Calculated properties

Zr₆Mn₇ (space group C2/m) by r2SCAN meta-GGA → crystal density 6.62 g/cm³, decomposition energy ΔE_d (compound minus competing phases) 36 meV/atom, cohesive energy (E_coh) 4.47 eV/atom, DOS(E_F) 0.95 per eV per atom
WMn₂B₄ (space group Immm) by r2SCAN meta-GGA → crystal density 9.37 g/cm³, decomposition energy ΔE_d (compound minus competing phases) 37 meV/atom, cohesive energy (E_coh) 5.99 eV/atom, DOS(E_F) 0.29 per eV per atom
LaNbF₇ (space group C2/m) by r2SCAN+rVV10 → crystal density 4.89 g/cm³, decomposition energy ΔE_d (compound minus competing phases) 44 meV/atom, cohesive energy (E_coh) 5.71 eV/atom
Cu₂ZnAs₂ (space group P2₁/c) by r2SCAN+rVV10 → crystal density 6.64 g/cm³, decomposition energy ΔE_d (compound minus competing phases) 146 meV/atom, cohesive energy (E_coh) 3.19 eV/atom
Ag3RuS8 (space group P1) by optB86b-vdW → crystal density 4.74 g/cm³, decomposition energy ΔE_d (compound minus competing phases) 195 meV/atom, DOS(E_F) 0.23 per eV per atom
Sr₃O(O₂)₃ (space group P6₃/mcm) by r2SCAN meta-GGA → crystal density 4.07 g/cm³, decomposition energy ΔE_d (compound minus competing phases) 129 meV/atom, cohesive energy (E_coh) 4.29 eV/atom, DOS(E_F) 0.30 per eV per atom
Ba₃LaWAs₅ (space group P-1) by r2SCAN meta-GGA → crystal density 5.60 g/cm³, cohesive energy (E_coh) 4.37 eV/atom
NiSc₂O₄ (space group P-1) by r2SCAN+U → crystal density 4.53 g/cm³, decomposition energy ΔE_d (compound minus competing phases) 80 meV/atom
Y₅ScFe₁₂Os₆B₁₂ (space group R-3m) by r2SCAN meta-GGA → crystal density 9.26 g/cm³, decomposition energy ΔE_d (compound minus competing phases) 93 meV/atom, cohesive energy (E_coh) 5.99 eV/atom, DOS(E_F) 0.42 per eV per atom
La₂Sc₄O₉ (space group C2/m) by r2SCAN meta-GGA → crystal density 5.15 g/cm³, decomposition energy ΔE_d (compound minus competing phases) 149 meV/atom, cohesive energy (E_coh) 6.98 eV/atom
Zr₇B₈N₃ (space group R3m) by r2SCAN meta-GGA → crystal density 6.50 g/cm³, decomposition energy ΔE_d (compound minus competing phases) 15 meV/atom, cohesive energy (E_coh) 7.11 eV/atom, DOS(E_F) 0.15 per eV per atom
cobalt difluoride (space group Pbca) by r2SCAN+U → crystal density 4.41 g/cm³; vs experiment: CoF2 (tetragonal, P42/mnm): density 4.46 g/cm³
CuAl₂SiTe₆ (space group P1) by r2SCAN+rVV10 → crystal density 4.93 g/cm³, decomposition energy ΔE_d (compound minus competing phases) 49 meV/atom, cohesive energy (E_coh) 3.42 eV/atom
BPSe3 (space group P-3) by r2SCAN+rVV10 → crystal density 4.05 g/cm³, cohesive energy (E_coh) 3.80 eV/atom
AlCO4 (space group P-1) by r2SCAN+rVV10 → crystal density 2.23 g/cm³, decomposition energy ΔE_d (compound minus competing phases) 45 meV/atom, cohesive energy (E_coh) 5.86 eV/atom
PtGaSbS₆ (space group P2₁/m), no spin by r2SCAN+rVV10 → crystal density 5.18 g/cm³, cohesive energy (E_coh) 3.77 eV/atom